Calculated properties

DFT (PBEsol) gives the (001) surface of GeSiO4 in P-421m (16.7 Å film) a CBM depth below vacuum of 5.4 eV.
DFT-LDA predicts that the (110) surface of zinc-blende MgSe in F-43m (16.8 Å film) has a calculated smallest valence-to-conduction band gap at the same k-point of 2.544 eV. Experiment gives bulk MgSe (zincblende, F-43m) a band gap of 4.0 eV.
r2SCAN meta-GGA predicts that the Pt-Au compound PtAu in R-3m, No. 166 has an a of 2.831 Å and a cell length c of 14.12 Å.
vdW-DF gives the (11-20) surface of In<sub>3</sub>Ga<sub>2</sub>PAs<sub>4</sub> in R3m, No. 160 (8.4 Å slab) (remark: doubtful: it includes the strain energy of another functional's geometry) a specific surface energy of 0.5 J/m^2.
HSE06+D3(BJ) predicts that the (10-10) surface of wurtzite BP in P63mc (8.3 Å film) has a CBM depth below vacuum of 4.1 eV.
PW91 predicts that the (110) surface of Fe-Pt-Ga compound FePtGa<sub>2</sub> in P4/mmm, No. 123 (8.4 Å slab) (remark: doubtful) has a density of states within about 0.2 eV of the Fermi energy of 0.815 states/eV per atom.
DFT (PBEsol) predicts that the Gd-Pt-Bi compound GdPtBi in F-43m, No. 216 has a calculated highest occupied to lowest unoccupied eigenvalue gap of 0.000 eV.
PET-OMAD-S+D3(BJ) (machine-learned potential) gives Bi<sub>5</sub>Sb<sub>3</sub>Te<sub>3</sub>Se<sub>3</sub> in Cm, No. 8 a heat of formation of -0.2 eV/atom.
r²SCAN+rVV10 predicts that the (10-10) surface of hcp Y in P6<sub>3</sub>/mmc, No. 194 (12.5 Å slab) has a calculated energy gap of 0.0 eV. In the lab, bulk Y (α, P63/mmc) shows a band gap of 0 eV (a metal, no gap).
DFT (PBEsol) gives GeCSi<sub>6</sub> in Pm, No. 6 a mean separation ⟨d⟩ between germanium and its 4 closest neighbors of 2.381 Å and a mean separation ⟨d⟩ between carbon and its 4 closest neighbors of 2.025 Å.
DFT (PBE) gives the (010) surface of Ni-Cu-Al compound NiCu<sub>4</sub>Al<sub>5</sub> in Cm, No. 8 (6.1 Å slab) a calculated energy gap of 0.0 eV.
r2SCAN meta-GGA predicts that Al4AsP3 in P-43m has a V/N of 21 Å^3/atom.
DFT (PBEsol) predicts that the (11-20) surface of Ge<sub>2</sub>Si in P3m1, No. 156 (H-passivated thin film, t = 7.9 Å) has a CBM depth below vacuum of 3.4 eV.
DFT (PBE) gives the (11-20) surface of PtSeTe in P3m1, No. 156 (7.8 Å slab) a specific surface energy of 0.8 J/m^2.
BLYP predicts that Zr<sub>3</sub>Ti<sub>2</sub>Si<sub>3</sub> (zirconium titanium silicide) in P6<sub>3</sub>/mcm, No. 193 has a density of states within about 0.4 eV of the Fermi energy of 0.618 states/eV per atom.
DFT-LDA predicts that the point defect C<sub>P</sub> (site 4 of 6) in ordered Ga<sub>0.5</sub>Al<sub>0.5</sub>P in P3m1, No. 156 (1-in-18 replacement) has an a of 3.781 Å, a cell length c of 18.79 Å, a ⟨d<sub>NN</sub>⟩ (dopant site, 4-fold coordination) of 2.007 Å and a ΔV<sub>atom</sub>/V<sub>atom</sub> of -2.613 %.